First-principles data

InCrO4 in Cmcm / r²SCAN+U / E above hull: 73 meV atom⁻¹ / ρ: 4.86 g cm⁻³